First-principles data

Compound  Symmetry  Theory  Result
Na<sub>2</sub>Sc<sub>2</sub>NpSe<sub>6</sub>  C2/m  r²SCAN+rVV10  ΔE<sub>hull</sub> 31 meV atom⁻¹; cohesive energy per atom 4.65 eV atom⁻¹; ρ<sub>calc</sub> 5.02 g/cc
BaGaSn  P6<sub>3</sub>/mmc  r²SCAN  real part of the relative permittivity at 633 nm 8.6; imaginary permittivity ε″ at 633 nm 20